[PBEsol on r2SCAN geometries] Mo3Si (Pm-3n), Li on Si's site, rich limits set by the pure elements or spontaneous vacancies, ignoring other compounds (remark: not checked against measurements): dissolution energy of Li from bulk Li (Mo-rich) = 0.74 eV, dissolution energy of Li from bulk Li (Si-rich) = 2.22 eV
[LAK on r2SCAN geometries] amorphous gallium zinc oxide with an atomic Ga:Zn ratio of 5:1, Ga atom (with a share of the trapped electrons; neighbours O at 1.89, 1.90 and 1.93 Å; nearest metal Ga at 2.63 Å; 1.65 Å from the defect) at an O vacancy (charge 0; the missing O was bonded to 3 Ga; nearest metals Ga at 1.6 Å, Ga at 1.7 Å, Ga at 2.3 Å, Ga at 3.2 Å and Ga at 3.3 Å) (remark: such values missed their lab check; a learned potential made the glass; includes a lasting rearrangement of the glass): quadrupole interaction constant C_Q of the ⁷¹Ga nucleus = -20.3 MHz, η (EFG) = 0.41
[r2SCAN+rVV10] amorphous HfO2 with 6.7 OH per nm², band of the antisymmetric Hf-O stretch of OH bonded to two Hf (one mode per cell) at the reacting site after the step O-H* + HfCl4 → O-HfCl3* + HCl, 1.2 nm² cell (remark: not checked against measurements; one small patch, and a learned potential made the glass; the product may have lower forms): infrared band strength per cell for out-of-plane polarisation = 40 km/mol
[rev-vdW-DF2//r2SCAN+rVV10] α-cristobalite SiO2(101) slab terminated by 4.9 single Si–OH groups per nm² of surface, etch step (*O)2SiF2 + HCl(g) + NH3(g) → (*O)SiClF2 + *OH + NH3(g) (HCl breaking the Si-O back bond, with NH3 as the proton's relay; once the site has reacted with 1 HF), 1.63 nm² slab model (remark: r2SCAN+rVV10 missed its lab check on barriers; a higher saddle may lie on the way; the saddle covers only a later part of the step): transition-state energy minus the sum of the isolated reactant energies = -0.51 eV
[HSE06] V_O–H complex near the a-Al2O3/a-SiO2 interface, 5.2 Å into the a-Al2O3 from interface 1 (remark: one site in one model; the passivant doesn't stay bonded at the defect; its depth differs with its charge): net spin moment, q = +3 = 0.00 Bohr magnetons, length of the shortest bond formed by the H atom, with O, charge state +3 = 1.041 angstrom, IAO partial charge on H (charge state +3) = 0.38 e
[PBE0-D3(BJ)//ωB97X-D3(BJ)] product complex of the gas-phase protolysis MoO2(acac)2 + HCl → MoO2(acac)Cl + Hacac, singlet; Hacac: acetylacetone (enol), acac: acetylacetonate (remark: not checked against measurements): ΔH_298 with respect to the isolated reactants = -52.2 kJ mol⁻¹
[RPBE//rev-vdW-DF2] the reaction cyclo[C(CH3)(SiI2)CHCHCHCH]* → (MeCp)* + SiI2* on Si-terminated HfSi(210) (axes b < c < a) (remark: not checked against measurements): reaction energy for separately adsorbed reactants and products = -1.00 eV
[r2SCAN with HSE06 band edges] cubic lanthanum oxide (Ia-3), point defect C_La, Wyckoff position 24d, coordinated by 6 O at an average distance of 2.45 Å (remark: a lower state may be missing; this method missed its lab check): maximum stable charge state, q_max = 1 e, lowest stable charge state q = -1 e